Simulation summary

According to r2SCAN, a Ga vacancy with added H near the interface of SiO2 on the polar faces of GaN (3.3 Å into the GaN from interface 1, the Ga face, (0001), of GaN against SiO2) (remark: one site in one model; the defect moves or rebonds away from this site; not checked against measurements) has a binding energy E_b referenced to an isolated H atom, positive for a bound state, with the defect charge unchanged at +3 of 3.64 eV, a binding energy E_b referenced to an isolated H atom, positive for a bound state, with the defect charge unchanged at +2 of 3.78 eV and a H BE w.r.t. isolated atom (Fermi level at GaN VB maximum, positive = bound) of 4.24 eV.
According to r2SCAN, N_O with added H near the a-Al2O3/a-InGaZnO4 interface (6.6 Å from interface 2 on the amorphous InGaZnO4 side) (remark: one site in one model; includes a wider rearrangement of the stack; an unsure charge correction; the passivant doesn't stay bonded at the defect; not checked against measurements) has a binding energy E_b referenced to an isolated H atom, positive for a bound state, with the defect charge unchanged at +5 of 2.40 eV, a binding energy E_b referenced to an isolated H atom, positive for a bound state, with the defect charge unchanged at +4 of 3.03 eV and a binding energy E_b referenced to an isolated H atom, positive for a bound state, with the defect charge unchanged at +3 of 3.12 eV.